First-principles data

When Gd12Ta3SbO28 in C2/m is calculated with r²SCAN, the bulk modulus is 139 GPa.

We ran r²SCAN on the (130) facet of Nb3SiN in Cmcm and found that its work function is 4.01 eV.

When intermetallic La2Rh2Zn15 in C2/m is calculated with r²SCAN, the volume is 16.4 Å³ per atom.

When scandium nickel silicide (Sc3Ni2Si3) in Cmcm is calculated with PBEsol, the energy of formation is -0.94 eV per atom.

When the (0001) facet of O3-NaRhO2 is calculated with r²SCAN, the surface energy is 1.20 J/m².

We ran r²SCAN on intermetallic Mn3Al4 in Immm and found that its energy of formation is -0.18 eV per atom.

We ran r2SCAN, quasi-harmonic to first order on intermetallic Ir2ZrIn in I4/mmm and found that its mean linear thermal expansion at 300 K by r2SCAN is 8.1 10⁻⁶/K, its mean linear thermal expansion from 300 to 1000 K by r2SCAN is 8.4 10⁻⁶/K, its mean Grüneisen parameter at 300 K by r2SCAN is 2.17 and its thermal pressure coefficient at 300 K by r2SCAN is 5.08 MPa/K.

When intermetallic ScFeGa3 in Pm-3m is calculated with r²SCAN, the mean energy of a set of vacancies is 0.57 eV.

When the (010) facet of hafnium selenide (Hf3Se) in Cmcm is calculated with r2SCAN+rVV10, the work function is 3.95 eV.

We ran the study of a defect (r2SCAN, against HSE06's band edges, with one trapped carrier's self-interaction removed) on Sb on S's site in CdZnS2 in P-4m2 and found that its defect's formation energy in mid-gap, under the growth that favours it is 1.61 eV.

When barium copper phosphide (BaCu6P2) in P4/mmm is calculated with r²SCAN, the energy of formation is -0.38 eV per atom.

When hafnium indium nitride (Hf2InN) in P63/mmc (face: (0 0 1)) is calculated with r²SCAN, the surface energy of the lowest termination of (001) is 1.23 J/m² and the work function of the lowest termination of (001) is 4.06 eV.